{"formula": "monoclinic ordered MgPbSTe0.5Se0.5", "sg": "Pm", "xc": "GGA-PBEsol", "remark": "doubtful: two programs disagree under PBEsol", "extinction coefficient k at 589 nm": 0.881}
{"formula": "trigonal LuN2Y", "sg": "P-3m1", "case": "at 8 gigapascals", "xc": "GGA-PBEsol", "remark": "doubtful", "extinction coefficient k at 589 nm": 1.132}
{"formula": "monoclinic HfS3Se3SnZr", "sg": "Cm", "xc": "rev-vdW-DF2", "remark": "doubtful", "extinction coefficient k at 589 nm": 1.710}
{"formula": "monoclinic P4S3Se2", "sg": "C2/c", "case": "using the As4Se2S3 cell parameters", "xc": "HSEsol", "remark": "doubtful", "extinction coefficient k at 589 nm": 0.647}
{"formula": "Hf3GeO", "sg": "Cmcm", "case": "+2.4% uniaxial strain along [100]", "xc": "GGA-PBEsol", "remark": "doubtful: two programs disagree under PBEsol", "extinction coefficient k at 589 nm": 2.765}
{"formula": "tetragonal As3BiGaIn3", "sg": "P4/mmm", "xc": "r2SCAN+rVV10", "remark": "doubtful", "extinction coefficient k at 589 nm": 4.639}
{"formula": "monoclinic Ba2BiO6Sb", "sg": "Cm", "xc": "r²SCAN", "remark": "doubtful", "extinction coefficient k at 589 nm": 0.514}
{"formula": "trigonal C4MoSiTa2", "sg": "P3m1", "xc": "GGA-PBEsol", "remark": "doubtful: two programs disagree under PBEsol", "extinction coefficient k at 589 nm": 2.514}
{"formula": "CoPS", "sg": "Pca21", "xc": "r²SCAN", "remark": "doubtful: two programs disagree under PBEsol", "extinction coefficient k at 589 nm": 1.064}
{"formula": "orthorhombic ordered Mg0.25Hg0.75Se0.5Te0.5", "sg": "Cmm2", "xc": "r²SCAN", "remark": "doubtful", "extinction coefficient k at 589 nm": 1.118}
{"formula": "tetragonal C2CoSc", "sg": "P4/nmm", "xc": "GGA-PBEsol", "remark": "doubtful: two programs disagree under PBEsol", "extinction coefficient k at 589 nm": 3.005, "extinction coefficient k at 193 nm": 1.724}
{"formula": "orthorhombic ordered ZnSe0.125Te0.875", "sg": "Pmm2", "xc": "BEEF-vdW", "remark": "doubtful", "extinction coefficient k at 589 nm": 0.249, "extinction coefficient k at 193 nm": 2.499}
{"formula": "orthorhombic Se5Ti", "sg": "Cmcm", "case": "biaxially strained by -1.2% in the (010) plane", "xc": "rev-vdW-DF2", "remark": "doubtful", "extinction coefficient k at 589 nm": 2.326}
{"formula": "MoS2", "sg": "P-6m2", "xc": "HSE06+D3(BJ)", "remark": "doubtful", "extinction coefficient k at 589 nm": 0.088}
{"formula": "monoclinic BiHg3I3", "sg": "Pm", "case": "ε_[010] = -4.5%, uniaxial", "xc": "r²SCAN", "remark": "doubtful: two programs disagree under PBEsol", "extinction coefficient k at 589 nm": 0.721}
{"formula": "GeAsS3", "sg": "C2/m", "xc": "B3PW91", "remark": "doubtful", "extinction coefficient k at 589 nm": 0.000}
{"formula": "As4Se2S3", "sg": "C2/c", "case": "-2.4% uniaxial strain along [100]", "xc": "rev-vdW-DF2", "remark": "doubtful", "extinction coefficient k at 589 nm": 1.660}
{"formula": "orthorhombic Cd2CuGaS4", "sg": "Pmn2_1", "case": "using the CuCd2GaSe4 cell parameters", "xc": "GW (G0W0 from r2SCAN)", "remark": "doubtful", "extinction coefficient k at 589 nm": 0.242}
{"formula": "orthorhombic ordered PbS0.25Se0.5Te0.25", "sg": "F222", "xc": "r²SCAN", "remark": "doubtful", "extinction coefficient k at 589 nm": 1.960}
{"formula": "WPtCu", "sg": "I4mm", "xc": "r²SCAN", "remark": "doubtful: two programs disagree under PBEsol", "extinction coefficient k at 589 nm": 2.941}
{"formula": "tetragonal ordered Cd0.8Zn0.2S", "sg": "I-4m2", "case": "-2.4% (001) biaxial strain, out-of-plane dimension fixed", "xc": "r²SCAN", "remark": "doubtful", "extinction coefficient k at 589 nm": 0.197}
{"formula": "tetragonal CoCuW", "sg": "I4mm", "xc": "GGA-PBEsol", "remark": "doubtful: two programs disagree under PBEsol", "extinction coefficient k at 589 nm": 3.164, "extinction coefficient k at 193 nm": 2.293}
{"formula": "orthorhombic CdPb3Se4", "sg": "Amm2", "case": "at 3 gigapascals", "xc": "GW (G0W0 from HSE06)", "remark": "doubtful", "extinction coefficient k at 589 nm": 0.941}
{"formula": "tetragonal AgHf3Mn2", "sg": "P4/mmm", "case": "at 15 gigapascals", "xc": "r²SCAN", "remark": "doubtful: two programs disagree under PBEsol", "extinction coefficient k at 589 nm": 2.770, "n(193 nm)": 1.801, "extinction coefficient k at 193 nm": 2.407}
{"formula": "monoclinic Ga3SbSe2Te4", "sg": "Pm", "xc": "Hartree-Fock", "remark": "doubtful", "extinction coefficient k at 589 nm": 0.000}
{"formula": "orthorhombic As3GaIn5Sb3", "sg": "Pmm2", "case": "+1.5% (100) biaxial strain, out-of-plane dimension fixed", "xc": "mBEEF", "remark": "doubtful", "extinction coefficient k at 589 nm": 1.483}
{"formula": "orthorhombic ordered In0.25Ga0.75P0.25Sb0.75", "sg": "Amm2", "case": "biaxially strained by -3% in the (100) plane", "xc": "PBE0", "remark": "doubtful", "extinction coefficient k at 589 nm": 0.154}
{"formula": "KBaHgSb", "sg": "F-43m", "xc": "N12-SX", "remark": "doubtful", "extinction coefficient k at 589 nm": 1.682}
{"formula": "tetragonal ordered Ge0.5Sn0.5S0.25Te0.75", "sg": "P4mm", "xc": "LAK", "remark": "doubtful", "extinction coefficient k at 589 nm": 3.660}
{"formula": "rhombohedral CaF6Re", "sg": "R-3", "case": "ε_[0001] = -1.6%, uniaxial", "xc": "GGA-PBEsol", "extinction coefficient k at 589 nm": 0.000}
{"formula": "orthorhombic ordered In0.8Al0.2P0.8Sb0.2", "sg": "Imm2", "case": "biaxially strained by -1.5% in the (001) plane", "xc": "HSE", "remark": "doubtful", "extinction coefficient k at 589 nm": 0.249}
{"formula": "tetragonal ordered Nb0.375Ta0.625", "sg": "P4/mmm", "case": "using the V3Ta5 cell parameters", "xc": "GGA-PBEsol", "remark": "doubtful", "extinction coefficient k at 589 nm": 3.301}